First-principles data

[DFT (PBEsol)] ScAl3C3 (P-6m2): N(E) within ~0.2 eV of EF = 0.506 states/eV per atom, isotropic shear modulus μ (Hill approximation) = 21.66 GPa, isotropic Young's modulus in the Voigt–Reuss–Hill (VRH) scheme = 61.55 GPa, elastic modulus C11 = 226.5 GPa, elastic modulus C12 = 150.8 GPa, elastic modulus C13 = 49.98 GPa